compound & space group & theory & result \\
\hline
Ca2Mg4SSe5 & P-1, no. 2 & PET-OMat-S+D3(BJ) (machine-learned potential) & bulk modulus K 62 GPa \\
BaPdAg2 & R-3m & r2SCAN+SOC & mean atomic volume 26.0 A^3/atom \\